Computed values

| Crystal | Space group | Functional | Density of electronic states g(E) within roughly 0.4 eV on either side of the Fermi level [states/eV per atom] |
|---|---|---|---|
| GeSi7TaW3 | No. 99 | DFT-r2SCAN | 0.221 |